First-principles data

Compound; Symmetry; Case; Functional; Remark; Result
orthorhombic Na₃POS₃; Cmc2₁, no. 36; neutral interstitial H atom, 32-atom simulation cell; revPBE0; -; "computed energy of the lowest unoccupied state relative to the highest occupied state 2.221 eV; total magnetic moment per cell 1 Bohr magnetons; largest single-site spin moment (m_max) 0.128 Bohr magnetons"
monoclinic cadmium mercury zinc telluride Cd₂Hg₄ZnTe₇; Cm, no. 8; -; r2SCAN; -; computed energy of the lowest unoccupied state relative to the highest occupied state 0.024 eV
Ga5AlPSb5; P1; neutral Li interstitial, 24-atom cell; HSE06; -; computed energy of the lowest unoccupied state relative to the highest occupied state 0.000 eV
Hg2STe; I-42d; -; HSE06; -; computed energy of the lowest unoccupied state relative to the highest occupied state 0.018 eV
monoclinic RbGeF₂Cl; P2₁/m, no. 11; O substitutional on Cl, 1 out of 6; DD-RSH-CAM; -; "computed energy of the lowest unoccupied state relative to the highest occupied state 4.149 eV; total magnetic moment per cell 1 Bohr magnetons; largest single-site spin moment (m_max) 0.196 Bohr magnetons"
delafossite AgInO₂; R3̄m, no. 166; Mn substitutional on In, 1 out of 7; DD-RSH-CAM; -; "computed energy of the lowest unoccupied state relative to the highest occupied state 2.470 eV; total magnetic moment per cell 4 Bohr magnetons; largest single-site spin moment (m_max) 3.697 Bohr magnetons"
orthorhombic magnesium gold copper oxide MgAuCuO₄; Imma, no. 74; -; HSE12; -; computed energy of the lowest unoccupied state relative to the highest occupied state 1.955 eV
triclinic CsHS₂O₇; P1̄, no. 2; P substitutional on O (site 7 of 7), 1 out of 28; optB88-vdW; -; computed energy of the lowest unoccupied state relative to the highest occupied state 1.266 eV
tetragonal Y₄CSn₂; I4/mmm, no. 139; Ga substitutional on Sn, 1 out of 10; r2SCAN+SOC; -; computed energy of the lowest unoccupied state relative to the highest occupied state 0.000 eV
monoclinic B₇P₄AsSb₂; Cm, no. 8; neutral vacant B site (site 5 of 7), 28-atom simulation cell; LDA; -; computed energy of the lowest unoccupied state relative to the highest occupied state 0.000 eV
monoclinic actinium cobalt tin oxide Ac₂CoSnO₆; C2/m, no. 12; neutral Co-on-Ac antisite defect, 30-atom simulation cell; HSE06; not the ground state; "computed energy of the lowest unoccupied state relative to the highest occupied state 0.796 eV; total magnetic moment per cell 13 Bohr magnetons; largest single-site spin moment (m_max) 3.154 Bohr magnetons"
CuGa5Te8; C2; -; LDA; -; computed energy of the lowest unoccupied state relative to the highest occupied state 0.062 eV
MgAl2O4; Cmcm; P substituting for Mg, 16.7% P; PBEsol; -; computed energy of the lowest unoccupied state relative to the highest occupied state 0.760 eV
trigonal yttrium palladium arsenide YPdAs; P31m, no. 157; neutral vacant As site (next to 3 Pd and 6 Y), 27-atom simulation cell; r2SCAN; doubtful: the moment doesn't fit the electron count, so bands are partly filled on this k-mesh; computed energy of the lowest unoccupied state relative to the highest occupied state 0.000 eV
tetragonal AgIn₃As₂Se₂; P4̄m2, no. 115; S substitutional on As, 1 out of 8; rev-vdW-DF2; -; computed energy of the lowest unoccupied state relative to the highest occupied state 0.000 eV
In3GaAl4P8; P3m1; Ge substituting for Al (site 2 of 4), 1 in 12; optB88-vdW; -; computed energy of the lowest unoccupied state relative to the highest occupied state 0.000 eV